Calculated properties

Formula & System & Functional & Remark & Thermodynamic threshold (T = 0 K) [eV] \\
\hline
gas-phase ion-pair formation e⁻ + ZnMe(tBu) → Zn(tBu)⁺ + CH3⁻ + e⁻ & - & CCSD(T)//ωB97X-D3(BJ) & not checked against measurements & 9.59 \\
electron-attachment-induced ligand dissociation of gaseous NbCl$_{5}$(py) into NbCl$_{5}$⁻ and py & py: pyridine & PBE0-D3(BJ)//ωB97X-D3(BJ) & not checked against measurements & -2.04 \\
gas-phase dissociative ionization e⁻ + GaCl2(hmds) → GaCl(hmds)⁺ + Cl + 2 e⁻ & hmds: bis(trimethylsilyl)amido & r2SCAN-D4//ωB97X-D3(BJ) & not checked against measurements & 10.77 \\
the gas-phase dissociative ionization e⁻ + V(NtBu)Br3 → VBr3⁺ + NtBu + 2 e⁻ & - & B2GP-PLYP-D3(BJ)//ωB97X-D3(BJ) & not checked against measurements; the double hybrid and the other functionals disagree & 13.79 \\
the gas-phase dissociative electron attachment e⁻ + Te(NEt2)(OH) → Te(OH)⁻ + NEt2 & - & ωB97M-V//ωB97X-D3(BJ) & not checked against measurements & 0.15 \\
gas-phase process NbF$_{5}$·py + e⁻ → NbF$_{5}$⁻ + py⁺ + e⁻ & py: pyridine & PBE0-D3(BJ)//ωB97X-D3(BJ) & not checked against measurements & 8.39 \\
gas-phase dissociative electron attachment e⁻ + WCl5(NCMe) → WCl4(NCMe)⁻ (rearranged) + Cl & NCMe: acetonitrile & B2GP-PLYP-D3(BJ)//ωB97X-D3(BJ) & not checked against measurements & 0.43 \\
gas-phase dissociative electron attachment e⁻ + V(SMe)4 → V(SMe)3⁻ (rearranged) + SMe & - & B2GP-PLYP-D3(BJ)//ωB97X-D3(BJ) & not checked against measurements & 1.45 \\
the gas-phase ion-pair formation e⁻ + WOCl4(thf) → WCl4(thf)⁺ + O⁻ + e⁻ & thf: tetrahydrofuran & r2SCAN-D4//ωB97X-D3(BJ) & not checked against measurements & 11.78 \\
the gas-phase ion-pair formation e⁻ + VPhCl3 → VPhCl2⁺ (rearranged) + Cl⁻ + e⁻ & - & ωB97M-V//ωB97X-D3(BJ) & not checked against measurements & 7.74 \\
gas-phase dissociative electron attachment e⁻ + TiCl3(dmae) → TiCl2(dmae) + Cl⁻ & dmae: 2-dimethylaminoethoxo & ωB97M-V//ωB97X-D3(BJ) & not checked against measurements & -0.30 \\
gas-phase ion-pair formation e⁻ + Zr(OMe)4(SMe2) → Zr(OMe)3(SMe2)⁺ + OCH3⁻ + e⁻ & - & PBE0-D3(BJ)//ωB97X-D3(BJ) & not checked against measurements & 7.55 \\
gas-phase ion-pair formation e⁻ + MgCp(SMe) → MgCp⁺ + SMe⁻ + e⁻ & - & CCSD(T)//ωB97X-D3(BJ) & not checked against measurements & 8.06 \\
dissociative electron capture by AuCl(PF$_{3}$) in the gas phase giving AuCl + PF$_{3}$⁻ & - & CCSD(T)//ωB97X-D3(BJ) & not checked against measurements & 2.81 \\
gas-phase dissociative ionization e⁻ + TeMe(OtBu) → TeMe⁺ + OtBu + 2 e⁻ & - & ωB97M-V//ωB97X-D3(BJ) & not checked against measurements & 10.52 \\
electron ionization of gaseous Y(NCO)₃ with neutral loss of Y(NCO)₂ to leave NCO⁺ and 2 free electrons & - & CCSD(T)//ωB97X-D3(BJ) & not checked against measurements & 17.03 \\
gas-phase ion-pair formation e⁻ + SnCl2(OMe2) → SnCl(OMe2)⁺ + Cl⁻ + e⁻ & - & CCSD(T)//ωB97X-D3(BJ) & not checked against measurements & 6.63 \\
gas-phase CO⁺ formation via e⁻ + Cr(CO)$_{4}$(N$_{2}$) → Cr(CO)$_{3}$(N$_{2}$) + CO⁺ + 2e⁻ & - & ωB97M-V//ωB97X-D3(BJ) & - & 15.71 \\
gas-phase dissociative electron attachment e⁻ + SbMe2(OiPr) → SbMe(OiPr) + CH3⁻ & - & ωB97M-V//ωB97X-D3(BJ) & not checked against measurements & 2.46 \\
the gas-phase ion-pair formation e⁻ + Cu(OH)(iPr-amd) → Cu(iPr-amd)⁺ + OH⁻ + e⁻ & iPr-amd: N,N'-diisopropylacetamidinato & r2SCAN-D4//ωB97X-D3(BJ) & not checked against measurements & 8.47 \\
gas-phase dissociative electron attachment e⁻ + YEt2(NH2) → YEt(NH2) + C2H5⁻ & - & B2GP-PLYP-D3(BJ)//ωB97X-D3(BJ) & not checked against measurements & 3.01 \\
e⁻ + GeH$_{3}$(bis(trimethylsilyl)amide) → GeH$_{3}$ + rearranged bis(trimethylsilyl)amide⁺ + 2 e⁻ in the gas phase & hmds: bis(trimethylsilyl)amido & B2GP-PLYP-D3(BJ)//ωB97X-D3(BJ) & not checked against measurements & 9.46 \\
reaction SnF$_{4}$(OH$_{2}$)(g) + e⁻ → SnF$_{3}$(OH$_{2}$)⁻(g, weakly bound fragment complex) + F(g) & - & CCSD(T)//ωB97X-D3(BJ) & not checked against measurements & 0.61 \\
gas-phase ion-pair formation e⁻ + MgCp(tBu) → Mg(tBu)⁺ + Cp⁻ + e⁻ & - & ωB97M-V//ωB97X-D3(BJ) & not checked against measurements & 7.99 \\